| Formula | Space group | System | Method | Remark | Result |
|---|---|---|---|---|---|
| ordered In$_{0.25}$Ga$_{0.75}$S | Cm, monoclinic | - | r2SCAN+D3(BJ) | - | average volume per atom 22.7 Å3/atom |
| MgBeSnPbAs4 | I-4 | - | GGA-PBEsol | - | average volume per atom 25.2 Å3/atom |
| BaCaMgZn | F-43m, cubic | neutral point defect $\mathrm{Mg_{Ca}}$, 32-atom cell, from the pure elements | r²SCAN | - | formation energy E$_{f}$ 0.45 eV |
| ordered InP$_{0.875}$As$_{0.125}$ | Pmmm, orthorhombic | neutral point defect $\mathrm{V_{In}}$ (site 3 of 4), 32-atom cell | r²SCAN | - | density of states within about 0.4 eV of the Fermi energy 0.488 states/eV per atom |
| L21 YAu$_{2}$In | - | (110) surface plane, 4.9 Å film | HSE | doubtful | density of states within about 0.2 eV of the Fermi energy 0.525 states/eV per atom |
| Sr3CaFe4O12 | Amm2 | - | PBEsol+DMFT | - | largest screened d-shell local moment in the paramagnetic phase 3.630 μB; largest instantaneous d-shell magnetic moment 3.806 μB |
| tetragonal BaPdSiGe₂ | I4mm | (100) face, 9.0 Å thick | HSE | doubtful: it includes the strain energy of another functional's geometry | surface energy 0.76 J m-2 |
| ordered Mg$_{0.25}$Cd$_{0.75}$Se | P-43m, cubic | point defect $\mathrm{Bi_{Se}}$, 1 in 16 | HSE | doubtful: it includes the strain energy of another functional's geometry | substitution energy 3.42 eV |
| PdSeO$_{3}$ | - | neutral point defect $\mathrm{Pd_{Se}}$ in a sheet, 40-atom cell | GGA-PBEsol | doubtful | E$_{vac}$ − E$_{CBM}$ 4.71 eV |
| Ti4PdAu | P4/mmm | - | r2SCAN+SOC | - | calculated E$_{gap}$ 0.00 eV |
| Mg3Ag2Ga9 | C2/m | (100) surface, 12.0 Å film | HSE12 | - | calculated E$_{gap}$ 0.00 eV |
| Sr2PdIn2Sn4 | I4/mmm | (101) surface, 5.7 Å film | r2SCAN+D3(BJ)-ATM | - | surface energy 0.61 J m-2 |
| hexagonal LiO | - | point defect $\mathrm{Na_{Li}}$ (site 1 of 2), 1 in 36 | HSE | - | substitution energy 0.93 eV |
| wolframite-type MgWO4 | P2/c | Cu substituting for Mg, 12.5% Cu | mTASK | - | largest local magnetic moment (spin contribution) 0.738 μB |
| Y$_{5}$SnSe$_{4}$ | I4/m, tetragonal | (100) surface plane, 18.3 Å film | GGA-PBEsol | - | surface energy 0.80 J m-2 |
| ZrV$_{4}$Mo | F-43m, cubic | point defect $\mathrm{Cr_{V}}$, 1 in 16 | SG4 | - | density of states within about 0.4 eV of the Fermi energy 1.233 states/eV per atom |
| Zr$_{3}$Ni$_{4}$Si$_{2}$ | P-62m, hexagonal | (10-10) surface plane, 10.9 Å film | HSE | - | density of states within about 0.2 eV of the Fermi energy 0.611 states/eV per atom |
| Mg2Zn4S5Te | P3 | neutral Zn vacancy (next to 3 S and 1 Te), 36-atom cell, from the pure elements | r²SCAN | - | formation energy E$_{f}$ 3.93 eV |
| Mg$_{3}$HfTi$_{2}$N$_{6}$ | C2/m, monoclinic | - | GGA-PBEsol | - | E$_{form}$ -1.47 eV atom⁻¹ |
| NiCN$_{2}$ | Cmcm, orthorhombic | point defect $\mathrm{As_{N}}$, 1 in 16 | vdW-DF2 | - | total magnetic moment per cell 0.002 μB; largest local magnetic moment (spin contribution) 1.209 μB |
| Nb$_{2}$TaMo$_{5}$W | Cm, monoclinic | - | HSE | - | density of states within about 0.4 eV of the Fermi energy 0.417 states/eV per atom |
| ScPtNiGa | P-6m2, hexagonal | (11-20) surface plane, 4.1 Å film | GGA-PBEsol | - | density of states within about 0.2 eV of the Fermi energy 0.630 states/eV per atom |
| In$_{2}$Ga$_{2}$S$_{5}$Se | C2, monoclinic | neutral point defect $\mathrm{V_{S}}$ (site 2 of 3), 30-atom cell | PBE0 | - | calculated widest band gap in the vicinity of the Fermi level 0.725 eV |
| V9Mo2 | C2/m | (110) surface, 4.0 Å film | PET-OMAD-S (machine-learned potential) | - | surface energy 2.81 J m-2 |